Computed values

With r2SCAN+U, we obtain for Tl3CuF6 (I4/mmm) a volume of 16.6 Å³/atom. Calculations on V4C3 (R-3m) with DFT (r2SCAN) yield an absorption of a small sphere in water (400 to 700 nm) of 12 μm²/μm³ and an absorption of a small sphere in water (700 to 1350 nm) of 3.3 μm²/μm³. With r2SCAN shifted to the HSE06 gap + SOC, we obtain for Pb2HgS2I2 (C2/m) a refractive index at 589 nm (at 8° from c) of 2.98, a refractive index at 589 nm (nearly perpendicular to the bc plane) of 3.07 and a refractive index at 589 nm (along b) of 3.14. With r2SCAN+rVV10, we obtain for Ga$_4$Bi$_3$As (P-43m) a sunlight absorbed by an opaque piece of 56 %, a daylight through a 10 nm film of 33 % and a mean interband ε2 from 800 to 2500 nm of 14. Calculations on C$_7$H$_{12}$N$_2$O$_6$ (P2$_1$) with r2SCAN+rVV10 yield a nearest neighbours (H–O) of 0.98 Å, a nearest neighbours (H–N) of 1.02 Å, a nearest neighbours (C–H) of 1.09 Å and a nearest neighbours (C–O) of 1.24 Å. With DFT (r2SCAN), we obtain for La$_8$MgNi$_2$Al (Imm2) an electrons per atom (filled shells, Al 3p) of 2.3 and a band centre from the Fermi level (filled shells, Al 3p) of -1.67 eV. Calculations on NbVMo (I4mm) with DFT (r2SCAN) yield a mean Bader basin volume (Nb) of 16.3 Å³, a mean Bader basin volume (V) of 12.1 Å³ and a mean Bader basin volume (Mo) of 18.3 Å³. With DFT (r2SCAN), we obtain for Fr$_2$AgInBr$_6$ (Fm-3m) a r2SCAN gap without the coupling of 0.73 eV. Calculations on BaLuAgTeS$_2$ (P2$_1$/m) with r2SCAN+rVV10 yield a volume of 25.9 Å³/atom. Calculations on the 121Sb Mössbauer spectrum of K$_2$SrMgSb$_2$ (Pmc2$_1$) with r2SCAN+rVV10 yield a mean isomer shift against InSb of 1.34 mm/s. With r2SCAN+U, we obtain for MnCr$_2$IrO$_8$ (Cmmm) a mean Bader basin volume (Mn) of 6.7 Å³, a mean Bader basin volume (Cr) of 7.1 Å³, a mean Bader basin volume (Ir) of 11.2 Å³ and a mean Bader basin volume (O) of 10.7 Å³. Calculations on Hf$_2$SnB (R-3m) with DFT (r2SCAN) yield a calculated band gap of 0.00 eV. With DFT (r2SCAN), we obtain for BaMgSiS$_4$ (P2$_1$/m) a field gradient Vzz (Ba) of -4.01 ×10²¹ V/m², a field gradient's asymmetry (Ba) of 0.50, a quadrupole coupling size (Ba) of 22.9 MHz, a highest NQR line (Ba) of 11.9 MHz, a field gradient Vzz (Mg) of -1.24 ×10²¹ V/m² and a field gradient's asymmetry (Mg) of 0.71. With r2SCAN+rVV10 shifted to the HSE06 gap, we obtain for C$_{16}$H$_{14}$N$_2$O$_4$S (P-1) an onset of direct absorption at 1 per μm of 3.19 eV, a calculated onset above band gap of 0.04 eV, an onset of direct absorption at 10 per μm of 4.50 eV, a direct absorption at 589 nm of 0.00 per μm and an efficiency of an ideal solar cell 0.5 μm thick by direct absorption of 1.4 %. With r2SCAN+rVV10, we obtain for CeTeCl (Pnma) a nearest neighbours (Ce–Cl) of 2.97 Å and a nearest neighbours (Ce–Te) of 3.27 Å. Calculations on beta1-NiZn with DFT (r2SCAN) yield an interband ε2 (0.5 eV) of 12, an interband ε2 (0.75 eV) of 19, an interband ε2 (1 eV) of 23, an interband ε2 (1.25 eV) of 22, an interband ε2 (1.5 eV) of 19 and an interband ε2 (2 eV) of 13.